First-principles data

We ran r2SCAN meta-GGA on an O atom (bonded to 2 In and 1 Zn; 3.00 Å from the defect) at interstitial H (charge -1; as H on metal; nearest metals Ga at 1.6 Å, Zn at 1.8 Å, Ga at 3.0 Å, Zn at 3.2 Å and Ga at 3.3 Å) in reduced-density amorphous InGaZnO4 (ρ = 5.24 g cm⁻³) (remark: such values missed their lab check; a learned potential made the glass; usually not the lowest form at this charge) and found that its C_Q (e²qQ/h) of ¹⁷O is 5.75 MHz and its EFG tensor asymmetry is 0.15.